DFT results

monoclinic Y-Mg-Cu compound Y2MgCu2 (space group C2/c, monoclinic) by r²SCAN -> real part of the dielectric function at 633 nm -13, imaginary permittivity ε″ at 633 nm 12
monoclinic BiSc6As2Se3 (space group C2/m, monoclinic) by r²SCAN -> real part of the dielectric function at 633 nm 5.6, imaginary permittivity ε″ at 633 nm 7.3
tetragonal Pd6SnAs (palladium tin arsenide) (space group P4/mmm, tetragonal) by r²SCAN -> real part of the dielectric function at 633 nm -5.7, imaginary permittivity ε″ at 633 nm 38
tetragonal Ba-Mg-Ir-In compound BaMgIrIn2 (space group P4/mmm, tetragonal) by r²SCAN -> real part of the dielectric function at 633 nm 11, imaginary permittivity ε″ at 633 nm 16
tetragonal BaZn2GaSi (barium zinc gallium silicide) (space group I4mm, tetragonal) by r²SCAN -> real part of the dielectric function at 633 nm 6.4, imaginary permittivity ε″ at 633 nm 17
monoclinic La4Sb2AsSe (space group P2/m, monoclinic) by r²SCAN+rVV10 -> real part of the dielectric function at 633 nm 8.6, imaginary permittivity ε″ at 633 nm 7.8
tetragonal SrPtSn2Si (strontium platinum tin silicide) (space group I4mm, tetragonal) by r²SCAN -> real part of the dielectric function at 633 nm 6.0, imaginary permittivity ε″ at 633 nm 18
Ca3Cu4Sn4 (space group Immm) by r²SCAN -> real part of the dielectric function at 633 nm 3.6, imaginary permittivity ε″ at 633 nm 14
cubic SrRhGe (strontium rhodium germanide) (space group P2_13, cubic) by r²SCAN -> real part of the dielectric function at 633 nm -1.6, imaginary permittivity ε″ at 633 nm 18
LaCu3Si (space group I4mm) by r²SCAN -> real part of the dielectric function at 633 nm -7.5, imaginary permittivity ε″ at 633 nm 15
B2 YMg (space group Pm-3m) by r²SCAN -> real part of the dielectric function at 633 nm -2.1, imaginary permittivity ε″ at 633 nm 18
tetragonal Mg-V-Ir compound Mg3VIr4 (space group P4/mmm, tetragonal) by r²SCAN -> real part of the dielectric function at 633 nm 9.2, imaginary permittivity ε″ at 633 nm 28